Computed values

At the r²SCAN+rVV10 level, monoclinic Ta2VO6(AsO4) (P2_1/c, no. 14) shows a formation energy of -2.54 eV/atom. At the r²SCAN level, tetragonal CsRu2P2 (I4/mmm, no. 139) shows a net magnetic moment of 0.00 μB/atom. According to r²SCAN, trigonal NaLa (P-3m1, no. 164) (face: (0 0 1)) has a share of the equilibrium shape on {0001} of 51 %. According to r²SCAN+rVV10, with faces that a learned potential relaxed and DFT didn't, tetragonal Cs2PbI2Cl2 (I4/mmm, no. 139) has a formation energy of a 5 nm particle, from slabs that a learned potential relaxed and DFT didn't of -1.624 eV per atom.